formula; symmetry; functional; result
Dy3FeGaS7; P63; r²SCAN and HSE06; "C11 113 GPa; C12 43.1 GPa; C13 46.7 GPa; C33 111 GPa; C44 38.3 GPa"
ordered InAs0.25P0.75; P-43m; r²SCAN+rVV10 and r²SCAN; "C11 95.8 GPa; C12 54.2 GPa; C44 43.6 GPa"
BaSrZnP2; Cmc21; r²SCAN+rVV10 and r²SCAN; "C44 25.8 GPa; C55 38.8 GPa; C66 40.9 GPa"
ordered In0.75Al0.25As; P-43m; r²SCAN+rVV10 and r²SCAN; "C11 92.0 GPa; C12 50.7 GPa; C44 42.3 GPa"
Na(H3PO4)(HSO4); P21; r²SCAN+rVV10 and r²SCAN; C46 -7.4 GPa
ordered Ba1.5Sr0.5Si; Pmc21; r²SCAN; "C11 42.6 GPa; C12 15.8 GPa; C13 15.2 GPa; C22 44.5 GPa; C23 16.6 GPa; C33 34.0 GPa"
GaGeAsS; P3m1; r²SCAN+rVV10 and r²SCAN; "C11 126 GPa; C12 28.3 GPa; C13 13.6 GPa; C33 27.0 GPa; C44 10.5 GPa; C14 -6.0 GPa"
Sr2MnHfS5; Cmc21; r²SCAN and PBEsol+U; "C44 27.1 GPa; C55 29.0 GPa; C66 31.1 GPa"